{"compound": "2H beta-gallium monoselenide", "system": "2D slab, layer number N = 1", "method": "PBE+D3(BJ)", "electron affinity [eV]": 3.79, "expt.": "GaSe (phase not stated): electron affinity = 3.35 eV"}
{"compound": "BiSbSeTe2", "system": "sheet", "method": "DFT (PBE)", "electron affinity [eV]": 4.50}
{"compound": "Zn2SSe", "space_group": "Cm", "system": "(010) surface, 7.8 Å film", "method": "DFT (PBEsol)", "electron affinity [eV]": 3.69}
{"compound": "chalcopyrite silver selenogallate (110) surface", "system": "4.2 Å thin film", "method": "DFT (LDA)", "electron affinity [eV]": 4.07}
{"compound": "InGaNAs", "space_group": "R3m", "system": "(11-20) surface, 3.6 Å film", "method": "DFT (PBEsol)", "electron affinity [eV]": 3.58}
{"compound": "diamond (carbon)", "system": "(111)-oriented surface, 16.4 Å thick hydrogen-passivated film", "method": "DFT (PBEsol)", "electron affinity [eV]": 0.83}
{"compound": "CdZnSSe (11-20) surface", "space_group": "R3m", "system": "8.1 Å thin film", "method": "PBE0@PBE", "electron affinity [eV]": 3.46}
{"compound": "MgCdZnO3", "space_group": "P3m1", "system": "(11-20) surface, 4.7 Å film", "method": "DFT (r2SCAN)", "electron affinity [eV]": 4.05}
{"compound": "ordered Ge0.5Si0.5O2 (110) surface", "space_group": "C2221", "system": "15.2 Å thin film", "method": "vdW-DF2", "electron affinity [eV]": 4.66}
{"compound": "TlCl (thallium monochloride)", "space_group": "Fm-3m", "system": "(001)-oriented surface, 16.3 Å thin film", "method": "PBE0@PBE", "electron affinity [eV]": 2.25}
{"compound": "SiH", "space_group": "P-3m1", "system": "2D slab, 2-layer", "method": "DFT (LDA)", "electron affinity [eV]": 3.25}
{"compound": "CaC2", "space_group": "I4/mmm", "system": "(001) surface, 12.7 Å film", "method": "DFT (PBEsol)", "electron affinity [eV]": 4.57}